First-principles data

[TeO(C6H5O7)(OH)3]2− in water, octahedral, singlet, ligand bound by 1 alcohol O and 1 carboxyl O, protonated at carboxyl O; ligand, in any protonation state: citrate; B3LYP-D4/C-PCM with 12 explicit outer waters; mean d(Te–O_alcohol) 2.000 Å; average bond distance between Te and the carboxyl O of the ligand 2.100 Å; mean Te–oxo bond distance 1.891 Å; average Te–O distance to the hydroxo ligands 1.961 Å; number of solute–H···OH₂ hydrogen bonds to the outer waters 2; number of H-bonds accepted by the solute from the outer waters 10